Simulation summary

Formula & System & Method & Remark & XPS binding-energy shift of Si 2p from the same atom's defect-free value [eV] & Si 2p initial-state shift referenced to the same atom without the defect [eV] & Final-state relaxation contribution to the Si 2p BE shift vs. the same atom with no defect [eV] \\
\hline
SiO$_{2}$ on (001) silicon (model 3) & Si atom (bonded to 1 H at 1.47 Å and 3 Si at 2.32 to 2.33 Å; bonded to the added H; 2.1 Å into the Si from the interface) at a Si vacancy with added 3 H (charge -1; 3.3 Å into the Si from the interface) in a stack & PBEsol ΔSCF on HSE06 geometries & atoms' shifts narrowly missed their lab check; one small model of the interface; the frozen core made Si's shifts 12% too large in test molecules & -0.37 & -0.58 & 0.21 \\